Computed values

crystal; system; theory; remark; ¹⁷O C_Q [MHz]
low-density amorphous structure of InGaZnO₄ at 5.53 grams per cubic centimetre; "O atom (bonded to 1 In, 1 Ga and 2 Zn; 3.92 Å from the defect) at an O vacancy holding one H (charge +1; as H on metal; the missing O was bonded to 3 Ga and 1 Zn; nearest metals Ga at 2.1 Å, Zn at 2.2 Å, Ga at 2.4 Å, Ga at 2.5 Å and Ga at 3.1 Å)"; LAK on r2SCAN geometries; "such values missed their lab check; a learned potential made the glass; the structure isn't a minimum in HSE06"; -1.82